| crystal | space group | theory | remark | highest zone-center phonon frequency [cm-1] |
|---|---|---|---|---|
| monoclinic ordered Cd0.75Zn0.25Se | Cm | Stillinger-Weber (force field) | without LO-TO splitting | 303 |
| trigonal TaBaSbO6 | P312 | SevenNet-0 (machine-learned potential) | without LO-TO splitting | 682 |
| tetragonal CuNiCo | I4mm | MACE-MPA-0 (machine-learned potential) | without LO-TO splitting | 233 |
| monoclinic MoW2S5Te | Cm | PET-OMAD-S+D3(BJ) (machine-learned potential) | without LO-TO splitting | 440 |